Computed values

Task: estimate the optB88-vdW on rev-vdW-DF2 geometries result for an ordered monolayer of the carboxylic acid C12H25NO2 (R-COOH → RCOO* + ½ H2, R = 11-aminoundecyl) on bare Pt(111) (5 molecules per nm², 1 per cell) (remark: not checked against measurements; noisy by about 0.05 eV).
Answer: Φ_bare 5.99 eV

Task: estimate the r²SCAN molecular dynamics result for the recoil ejection of H from the surface of Ge(111):H (1 H on each outermost Ge) (3.255 eV H recoil perpendicular to and away from the surface, outermost site, 1 H–Ge surface bond, cell area 1.25 nm², 0 K, one run).
Answer: elevation of H relative to its starting height at an elapsed time of 2.29 fs 0.53 Å, elevation of H relative to its starting height at an elapsed time of 5.38 fs 1.05 Å, elevation of H relative to its starting height at an elapsed time of 10.11 fs 1.57 Å and elevation of H relative to its starting height at an elapsed time of 15.75 fs 2.01 Å

Q: What does r²SCAN+rVV10 give for an orthorhombic (Pca2_1) Hf0.5Zr0.5O2(001) ferroelectric capacitor with Ti-terminated TiN(111) electrodes at zero bias (8 cation planes thick, ordered alloy, rock-salt TiN strained to fit the film, abrupt single-domain model, polarization counted from cubic fluorite, with Zr in place of all the outermost cations at its top interface, polarized away from the top interface) (remark: not checked against measurements; the film became distorted at an interface)?
A: The out-of-plane polarization change ΔPz from cubic fluorite to the film-center structure at zero field is 49.0 μC/cm², the electric flux density D at mid-thickness of the film is 47.4 μC/cm², the out-of-plane strain εzz in the middle of the film (vs. bulk at the same in-plane lattice constants) is 0.2 % and the bulk-averaged out-of-plane polar cation–anion offset Δz_bulk is 0.29 Å.

Q: What does r²SCAN+rVV10 give for a Mo atom (bonded to 6 F, and to P of the surface) of intact adsorbed MoF6 on bare (110) face of InP (adsorbed at a surface density of 0.68 × 10¹⁴ per cm²)?
A: The shortest Mo–F bond length is 1.85 Å, the length of the longest molybdenum–fluorine bond is 1.96 Å, the Mo(adsorbate)-P(surface) bond distance is 2.72 Å and the height above the topmost non-hydrogen atom of the adsorbate-free surface is 1.9 Å.

Q: What does DFT-r2SCAN give for a suspended (100)-oriented film, 1.28 nm in thickness, of nickel monosilicide (Pnma) (20 atomic layers, Si termination top and bottom, bulk-truncated d12(Si–Ni) = 0.87 Å, ordered Cl adatoms (5.4 nm⁻²) on the top face only, 300 K, I ∥ [010], site-projected within atomic spheres)?
A: The ballistic conductance projected onto layer 12 from the top (Si), normalised to the total is 1.5 %, the ballistic conductance projected onto layer 13 from the top (Si), normalised to the total is 1.5 %, the ballistic conductance projected onto layer 14 from the top (Ni), normalised to the total is 6.9 %, the ballistic conductance projected onto layer 15 from the top (Ni), normalised to the total is 7.2 %, the ballistic conductance projected onto layer 16 from the top (Si), normalised to the total is 2.1 % and the ballistic conductance projected onto layer 17 from the top (Si), normalised to the total is 1.7 %.

Task: estimate the rev-vdW-DF2 result for substitutional Zr at the Si site 4.2 Å below the Si-terminated (011) surface of MnP-type RhSi (cell edges b₀ < a₀ < c₀) (remark: this method missed its lab check on pure metals; a whole plane shifted sideways, so it may depend on the slab's size).
Answer: Zr_Si defect formation energy with chemical potentials from solid Zr and solid Si 1.26 eV

Task: estimate the rev-vdW-DF2//r²SCAN+rVV10 result for the reaction O-Sn(tBu)(NMe2)2* + H2O → O-Sn(tBu)(NMe2)(OH)* + HNMe2 (co-reactant's ligand exchange; following O-H* + Sn(tBu)(NMe2)3 → O-Sn(tBu)(NMe2)2* + HNMe2; the grafted Sn is bonded to one O of the surface) on hydroxylated rutile SnO2(110), with 4.7 terminal OH and 4.7 bridging OH per nm² (1.29 nm² cell) (remark: r2SCAN+rVV10 missed its lab check on barriers; a lower path may exist; sensitive to the slab's thickness).
Answer: activation barrier relative to the adsorbed state 0.44 eV and ETS − E(separated reactants) -0.14 eV

Task: estimate the PBEsol on r²SCAN geometries result for an O vacancy (4.2 Å into the monoclinic ZrO2(010) from the electrode's outer plane; nearest its centre are O at 1.6 Å, Zr at 2.2 Å and Zr at 2.3 Å) in a stack of monoclinic ZrO2(010) between TiN(001) electrodes with 5.5 more O per nm² (remark: atoms' shifts narrowly missed their lab check; one small model of the interface).
Answer: defect-induced O 1s BE shift in the initial-state approximation (one atom, 1.6 Å from the defect center) 0.22 eV, defect-induced Zr 3d BE shift in the initial-state approximation (one atom, 2.2 Å from the defect center) -0.16 eV, defect-induced Zr 3d BE shift in the initial-state approximation (one atom, 2.3 Å from the defect center) 0.16 eV, defect-induced O 1s BE shift in the initial-state approximation (one atom, 2.4 Å from the defect center) 0.25 eV, defect-induced Zr 3d BE shift in the initial-state approximation (one atom, 2.5 Å from the defect center) -0.05 eV and defect-induced O 1s BE shift in the initial-state approximation (one atom, 2.5 Å from the defect center) 0.26 eV